{"formula": "tetragonal Ga2SiTe", "sg": "I-42d", "case": "neutral tellurium-on-gallium antisite defect (Te_Ga), 64-atom host supercell", "xc": "SCAN+rVV10", "calculated maximum bandgap in the neighbourhood of the Fermi energy [eV]": 0.496, "calculated E_LUMO − E_HOMO [eV]": 0.000}
{"formula": "triclinic Sr2AlGeAs", "sg": "P-1", "case": "neutral aluminum-site vacancy (V_Al), 30-atom host supercell", "xc": "HSE", "calculated maximum bandgap in the neighbourhood of the Fermi energy [eV]": 0.653, "calculated E_LUMO − E_HOMO [eV]": 0.000}
{"formula": "BaCaSn2O6", "sg": "Pmn21", "case": "neutral Ca-on-Ba antisite, 40-atom cell", "xc": "TM", "calculated maximum bandgap in the neighbourhood of the Fermi energy [eV]": 2.046, "calculated E_LUMO − E_HOMO [eV]": 2.046}
{"formula": "La3CuSiS7", "sg": "P63", "case": "In substituting for Si, 1 in 4", "xc": "GGA-PBEsol", "calculated maximum bandgap in the neighbourhood of the Fermi energy [eV]": 1.697, "calculated E_LUMO − E_HOMO [eV]": 0.000}
{"formula": "monoclinic Pb7Se5Te2", "sg": "C2/m", "xc": "HSE", "calculated maximum bandgap in the neighbourhood of the Fermi energy [eV]": 0.685, "calculated E_LUMO − E_HOMO [eV]": 0.685}
{"formula": "rhombohedral Na2LiScCl6", "sg": "R3", "case": "neutral chlorine-site vacancy (V_Cl) (site 1 of 2), 40-atom host supercell", "xc": "HSE06+SOC", "calculated maximum bandgap in the neighbourhood of the Fermi energy [eV]": 4.402, "net magnetic moment of the simulation cell (spin only) [μ_B]": 1, "largest atomic spin magnetic moment [μ_B]": 0.500, "maximum magnitude of the site-projected orbital moment [μ_B]": 0.019}
{"formula": "Ba2MnAs2O8", "sg": "P-1", "case": "neutral O vacancy (site 2 of 4), 26-atom cell", "xc": "DD-r2SCANH", "calculated maximum bandgap in the neighbourhood of the Fermi energy [eV]": 5.190, "calculated E_LUMO − E_HOMO [eV]": 5.190, "net magnetic moment of the simulation cell (spin only) [μ_B]": 10, "largest atomic spin magnetic moment [μ_B]": 4.415}
{"formula": "La3SeO3", "sg": "R-3", "xc": "TASK", "calculated maximum bandgap in the neighbourhood of the Fermi energy [eV]": 2.916, "calculated E_LUMO − E_HOMO [eV]": 1.061}
{"formula": "Ga2O3", "sg": "R3m", "xc": "HSE", "calculated maximum bandgap in the neighbourhood of the Fermi energy [eV]": 3.730, "calculated E_LUMO − E_HOMO [eV]": 3.730, "measured": "Ga2O3 (C2/m): band gap = 4.8 eV (approximate)"}
{"formula": "Cu5Si10GeP14", "sg": "Cm", "xc": "r²SCAN", "calculated maximum bandgap in the neighbourhood of the Fermi energy [eV]": 0.286, "calculated E_LUMO − E_HOMO [eV]": 0.000}
{"formula": "scheelite-type RbReO4", "case": "tungsten replacing rhenium (W_Re), 1 in every 8 substituted", "xc": "GW (G0W0@r2SCAN)", "calculated maximum bandgap in the neighbourhood of the Fermi energy [eV]": 4.587, "calculated E_LUMO − E_HOMO [eV]": 2.285}
{"formula": "layered hexagonal MgMoN2", "case": "chlorine replacing nitrogen (Cl_N), 1 in every 16 substituted", "xc": "HSE", "calculated maximum bandgap in the neighbourhood of the Fermi energy [eV]": 0.433, "calculated E_LUMO − E_HOMO [eV]": 0.000}